DFT results

At the RPBE level, the (112̄0) face of tantalum niobium carbide (TaNbC₂) in P6̄m2 (9.1 Å film) (remark: doubtful: it includes the strain energy of another functional's geometry) shows a surface energy of 2.30 J/m².
At the PBE level, the (110) face of chalcopyrite SnBeP₂ (7.6 Å film) (remark: doubtful: it includes the strain energy of another functional's geometry) shows a surface energy of 0.94 J/m².
At the PBE level, the (100) face of vanadium cobalt silicide (VCoSi) in Pnma (11.9 Å film) shows a surface energy of 3.11 J/m².
At the Stillinger-Weber (force field) level, the (110) face of sphalerite ZnSe (6.0 Å film) shows a surface energy of 0.95 J/m². As measured, it has a surface energy of 0.6 J/m² ((110) face, fracture energy, fracture experiments).
At the PBEsol level, the (10-10) surface of TiPdGe in P-62m (3.8 Å film) (remark: doubtful: it includes the strain energy of another functional's geometry) shows a surface energy of 1.90 J/m².
According to PET-OMat-S (machine-learned potential), the (100) face of titanium niobium nitride (Ti₃NbN₄) in I4/mmm (6.4 Å film) has a surface energy of 0.96 J/m².
According to SCAN, the (010) face of AlIn₂P₂As in Cm (6.2 Å film) (remark: doubtful: it includes the strain energy of another functional's geometry) has a surface energy of 0.80 J/m².
According to WC, the (010) face of hafnium niobium carbide (HfNbC₂) in Pmmn (9.1 Å film) (remark: doubtful: it includes the strain energy of another functional's geometry) has a surface energy of 1.83 J/m².